DFT results

r2SCAN gives ZrTiSe3 (C2/m) a states at the Fermi level of 0.43 per eV per atom.
r2SCAN gives Nb3AsN (Cmcm) a formation energy of -0.86 eV per atom.
r2SCAN gives Y3AlN (Cmcm) a shear modulus of 56.4 GPa, a Young's modulus of 138 GPa, a Poisson ratio of 0.22, a density of 4.62 g/cm³, a hydrostatic bulk modulus of 82.3 GPa and a universal anisotropy index of 0.09.
HSE06 gives Sr2UAmO6 (P21/c) a theoretical least direct gap of 2.89 eV.